Calculations on the reaction HfI4 → HfI4* (between the inhibitors) at a full inhibitor layer of (dimethylamino)trimethylsilane (bound by SiMe3(NMe2) → SiC5H14N* + ½ H2; 2.0 per nm²) on bare tungsten(110) (1.48 nm² cell, gas at 10 Pa) with transition-state theory on optB88-vdW//r²SCAN+rVV10 (remark: not checked against measurements; from a constrained structure, not a true saddle; the inhibitors move aside, over an unknown barrier; the top may be a constrained point on the way into the layer; with estimated vibrations) yield an Arrhenius activation energy for reaction from the adsorbed state (250 °C) of 0.13 eV, a log10 of the rate constant from the adsorbed state in s⁻¹ at 250 °C of 11.2 and a log10 of the reactive sticking coefficient at 250 °C of -1.6. With transition-state theory on r²SCAN+rVV10, we obtain for bis(cyclopentadienyl)cobalt adsorbed on a full inhibitor layer of (dimethylamino)trimethylsilane (bound by SiMe3(NMe2) → SiC5H14N* + ½ H2; 1.9 per nm²), less one molecule per cell, on bare ruthenium(0001) (1.57 nm² cell) (remark: not checked against measurements; with estimated vibrations) an activation energy for molecular desorption from the Arrhenius equation at 250 °C of 1.69 eV, a log10(A_des / s⁻¹) for molecular desorption at 250 °C of 17.8, a 150 °C rate constant for desorption as the intact molecule, as log10(k/s⁻¹) of -2.3, a 250 °C rate constant for desorption as the intact molecule, as log10(k/s⁻¹) of 1.6 and a 350 °C rate constant for desorption as the intact molecule, as log10(k/s⁻¹) of 4.2. Calculations on the reaction O-H* + HfCp(NMe2)3 → O-Hf(C5H5)(NMe2)2* + HNMe2 (HfCp(NMe2)3 = (cyclopentadienyl)tris(dimethylamido)hafnium) at a full inhibitor layer of octylphosphonic acid (bound by OctPO3H2 + OH* → PC8H17O3* + H* + H2O; 5.0 per nm²) on OH-terminated amorphous HfO₂ (6.7 OH nm⁻²) (1.19 nm² cell) with r²SCAN+rVV10 (remark: not checked against measurements; a structure isn't fully relaxed; from a constrained structure, not a true saddle; one patch of a glass that a learned potential made; the reference layer relaxed to a lower form) yield a ΔE_TS (vs. separated reactants) of 17.00 eV, a ΔE‡ (from the adsorbed state) of 17.64 eV and a transition-state energy difference between the inhibited and uninhibited surfaces (inhibited − uninhibited, each at its best site) of 18.74 eV. With rev-vdW-DF2//r²SCAN+rVV10, we obtain for the reaction O-[C5H13O2Si]* + HfCl4 → O-HfCl3* + [C5H13O2Si]Cl at a full inhibitor layer of trimethoxy(propyl)silane (bound by Si(nPr)(OMe)3 + H* → SiC5H13O2* + CH4O; 2.0 per nm²), less one molecule per cell, on native oxide of tungsten, modeled as amorphous WO₃ with 4.1 OH per nm² (1.46 nm² cell) (remark: not checked against measurements; one patch of a glass that a learned potential made; the by-product is still bonded) an energy of reaction for forming the intermediate from isolated reactants (by-product not yet released) of 0.98 eV. With transition-state theory on ωB97M-V//r²SCAN+rVV10, we obtain for H2 adsorbed on a full inhibitor layer of butyltrihydroxysilane (bound by Si(nBu)(OH)3 → SiC4H11O3* + H*; 2.8 per nm²) on methylated amorphous SiO2 (a model of SiOCH), with 2.8 Si-CH3 and 1.4 OH per nm² (1.45 nm² cell, gas at 10 Pa) (remark: r2SCAN+rVV10 missed its lab check on layers' densities and losses; one patch of a glass that a learned potential made; the slab may have a lower form) a log10 θ_mol,eq (fractional, non-reactive) at 250 °C of -7.0. With transition-state theory on HSE06-D3(BJ)//r²SCAN+rVV10, we obtain for the reaction O-[C3H9Si]* + Ru(EtCp)2 → O-Ru(EtCp)* + [C3H9Si]EtCp (Ru(EtCp)2 = bis(ethylcyclopentadienyl)ruthenium) at a full inhibitor layer of (dimethylamino)trimethylsilane (bound by SiMe3(NMe2) + H* → SiC3H9* + C2H7N; 2.8 per nm²), less one molecule per cell, on OH-terminated wz-CoO(0001), 5.7 bridge-bonded OH per nm², a model for cobalt's native oxide (1.40 nm² cell, gas at 10 Pa) (remark: not checked against measurements; a higher saddle may lie on the way; from a constrained structure, not a true saddle; with estimated vibrations) a log10 of the rate constant from the adsorbed state in s⁻¹ at 250 °C of -30.8. Calculations on the reaction Mo(MeCp)(CO)2(NO) → O* + C8H7MoNO2* (Mo(MeCp)(CO)2(NO) = dicarbonyl(methylcyclopentadienyl)(nitrosyl)molybdenum) at a full inhibitor layer of aniline (bound by aniline → C6H6N* + ½ H2; 2.6 per nm²) on bare molybdenum(110) (1.54 nm² cell, gas at 10 Pa) with transition-state theory on r²SCAN+rVV10 (remark: not checked against measurements; other bonds change too; the inhibitors move aside, over an unknown barrier; with estimated vibrations) yield an Arrhenius activation energy for reaction from the adsorbed state (250 °C) of 0.18 eV, a log10 of the prefactor of the reaction from the adsorbed state in s⁻¹ at 250 °C of 9.6, a log10 of the rate constant from the adsorbed state in s⁻¹ at 250 °C of 7.9 and a log10 of forward reaction events per site per second at 250 °C, disregarding the reverse reaction of 0.2. With transition-state theory on r²SCAN+rVV10, we obtain for the reaction O-H* + MoF6 → O-MoF5* + HF at a full inhibitor layer of ethanol (bound by EtOH + OH* → C2H5O* + H2O; 5.4 per nm²), less one molecule per cell, on OH-terminated amorphous Al₂O₃ (7.2 OH nm⁻²) (1.11 nm² cell, gas at 10 Pa) (remark: not checked against measurements; one patch of a glass that a learned potential made; the slab has a lower form; with estimated vibrations) a log10(net TOF / s⁻¹) at 250 °C, without competing reactions of -4.3, a log10(net TOF / s⁻¹) at 400 °C, without competing reactions of -3.6 and a log10(net TOF / s⁻¹) at 550 °C, without competing reactions of -3.0. With transition-state theory on r²SCAN+rVV10, we obtain for the reaction 2 C2H5S* → C4H10S* + S* at a full inhibitor layer of ethanethiol (bound by EtSH → C2H5S* + ½ H2; 5.0 per nm²) on pristine (100) surface of TiN (1.78 nm² cell) (remark: this method missed its lab check on layers' densities and losses; other bonds change too; the loss may only thin the layer; the product can fall back, so it assumes a further step that takes 1 s; the products may lie far above their lowest places; with estimated vibrations) a log10(net TOF / s⁻¹) at 150 °C, without competing reactions of -4.5, a log10(net TOF / s⁻¹) at 250 °C, without competing reactions of -1.4, a log10(net TOF / s⁻¹) at 350 °C, without competing reactions of -0.9 and a log10(net TOF / s⁻¹) at 450 °C, without competing reactions of -0.8. With transition-state theory on r²SCAN+rVV10, we obtain for the reaction Ru(EtCp)2 → C14H17Ru* + H* (by C-H scission, on the surface's metal atoms; Ru(EtCp)2 = bis(ethylcyclopentadienyl)ruthenium) on bare cubic TaN(100), distorted (1.54 nm² cell, gas at 10 Pa) (remark: this method missed its lab check on sticking probabilities; a higher saddle may lie on the way; a structure isn't fully relaxed; the ideal slab's distortion is peculiar to this cell; with estimated vibrations) a log10(net TOF / s⁻¹) at 150 °C, without competing reactions of 0.6, a log10(net TOF / s⁻¹) at 250 °C, without competing reactions of 0.3, a log10(net TOF / s⁻¹) at 350 °C, without competing reactions of -0.1 and a log10(net TOF / s⁻¹) at 450 °C, without competing reactions of -0.4. With transition-state theory on r²SCAN+rVV10, we obtain for the reaction HfCp(NMe2)3 → Hf(C5H5)(NMe2)2* + NMe2* (HfCp(NMe2)3 = (cyclopentadienyl)tris(dimethylamido)hafnium) at a full inhibitor layer of octylphosphonic acid (bound by OctPO3H2 → PC8H18O3* + ½ H2; 5.4 per nm²), less one molecule per cell, on bare copper(111) (1.48 nm² cell, gas at 10 Pa) (remark: not checked against measurements; a surface atom is drawn up, over an unknown barrier; from a constrained structure, not a true saddle; the inhibitors move aside, over an unknown barrier; the reference layer relaxed to a lower form; with estimated vibrations) a log10 of the prefactor of the reaction from the adsorbed state in s⁻¹ at 250 °C of 9.8 and a log10 of the rate constant from the adsorbed state in s⁻¹ at 250 °C of -38.3. With transition-state theory on HSE06-D3(BJ)//r²SCAN+rVV10, we obtain for the reaction Ge-H* + SnCl4 → Ge-SnCl3* + HCl on H-capped germanium (100)-(2×1) surface, one H on each atom of the dimers (1.28 nm² cell, gas at 10 Pa) (remark: r2SCAN+rVV10 missed its lab check on sticking probabilities; an approximate top, which may be no true saddle) a log10(net TOF / s⁻¹) at 150 °C, without competing reactions of -5.7, a log10(net TOF / s⁻¹) at 250 °C, without competing reactions of -4.5, a log10(net TOF / s⁻¹) at 350 °C, without competing reactions of -3.6 and a log10(net TOF / s⁻¹) at 450 °C, without competing reactions of -2.9. Calculations on the reaction N-H* + Ni(dmap)2 → N-Ni(dmap)* + Hdmap (Ni(dmap)2 = bis(1-dimethylamino-2-propoxo)nickel) on amorphous Si3N4 with 4.3 NH2 and 4.3 NH per nm² (2.33 nm² cell) with rev-vdW-DF2//r²SCAN+rVV10 (remark: not checked against measurements; its edge-sharing tetrahedra may be unusually reactive; one patch of a glass that a learned potential made; the slab has a lower form) yield a reaction energy to the fully separated products, referenced to the separated reactants of 0.85 eV and an overall reaction energy, separated reactants to separated products (annealed surface) of 0.63 eV. With rev-vdW-DF2//r²SCAN+rVV10, we obtain for the reaction Mo(NtBu)2(NMe2)* + H2 → MoH(NtBu)(NHtBu)(NMe2)* on Cu2O(100) with 5.6 bridging OH per nm² (a model of copper's native oxide), carrying the product of O-H* + Mo(NtBu)2(NMe2)2 → O-Mo(NtBu)2(NMe2)* + HNMe2 (1.43 nm² cell) (remark: not checked against measurements; a higher saddle may lie on the way) a ΔE‡ (from the adsorbed state) of 0.83 eV and a ΔE_TS (vs. separated reactants) of 0.75 eV. With HSE06-D3(BJ)//r²SCAN+rVV10 with a ωB97M-V cluster correction, we obtain for the reaction Cl* + Hf(NEtMe)4 → NEtMe* + HfCl(NEtMe)3 (Hf(NEtMe)4 = tetrakis(ethylmethylamido)hafnium) on Cl-capped silicon (100)-(2×1) surface, one Cl on each atom of the dimers (1.18 nm² cell) (remark: not checked against measurements) a reaction energy to the fully separated products, referenced to the separated reactants of -0.76 eV. Calculations on the reaction Ru(EtCp)* + H2 → RuH(EtCp)* + H* (with that H on an atom that held the fragment) on amorphous MoO3 with 4.1 OH per nm² (a model of molybdenum's native oxide), carrying the product of O-H* + Ru(EtCp)(NC4H4) → O-Ru(EtCp)* + pyrrole (1.46 nm² cell, gas at 10 Pa) with transition-state theory on HSE06-D3(BJ)//r²SCAN+rVV10 (remark: not checked against measurements; from a constrained structure, not a true saddle; one patch of a glass that a learned potential made; the precursor's own reaction is doubtful; the product can fall back, so it assumes a further step that takes 1 s; with estimated vibrations) yield a log10(net TOF / s⁻¹) at 150 °C, without competing reactions of -4.9, a log10(net TOF / s⁻¹) at 250 °C, without competing reactions of -5.1, a log10(net TOF / s⁻¹) at 350 °C, without competing reactions of -5.9 and a log10(net TOF / s⁻¹) at 450 °C, without competing reactions of -6.5. Calculations on the reaction Ru(EtCp)2 → C14H17Ru* + H* (by C-H scission; Ru(EtCp)2 = bis(ethylcyclopentadienyl)ruthenium) at a full inhibitor layer of aniline (bound by aniline → C6H6N* + ½ H2; 4.3 per nm²), less one molecule per cell, on pristine (110) surface of NiAl (0.92 nm² cell) with rev-vdW-DF2//r²SCAN+rVV10 (remark: not checked against measurements; crowded by its periodic images) yield a ΔE‡ (from the adsorbed state) of 2.02 eV. With r²SCAN+rVV10, we obtain for a full inhibitor layer of aniline (bound by aniline → C6H6N* + H*, opening a bond of the surface) on Si₀.₅Ge₀.₅(100) surface in which each Si–Ge dimer has OH on Si and H on Ge, with the OH alternating between the two sides of the row (1.22 nm² cell, 3.3 molecules per nm²) (remark: this layer may not form) a largest gap diameter with the least tightly bound molecule missing of 3.9 Å, a van der Waals surface coverage of 0.94, a largest pinhole diameter of 1.2 Å and a mean thickness of the molecular layer, from the surface to each molecule's top atom of 3.8 Å. With r²SCAN+rVV10, we obtain for the reaction O-H* + MoCl5 → O-MoCl4* + HCl at a full inhibitor layer of aniline (bound by aniline + OH* → C6H6N* + H2O; 3.3 per nm²) on hydroxylated h-La₂O₃(0001) with 10.0 OH nm⁻² (1.20 nm² cell) (remark: not checked against measurements; a surface atom is drawn up, over an unknown barrier; from a constrained structure, not a true saddle; the reference layer relaxed to a lower form; the slab has a lower form; the surface has many forms, and lower ones may exist; the true top may be higher) a ΔE_TS (vs. separated reactants) of 0.06 eV and a transition-state energy difference between the inhibited and uninhibited surfaces (inhibited − uninhibited, each at its best site) of 3.73 eV.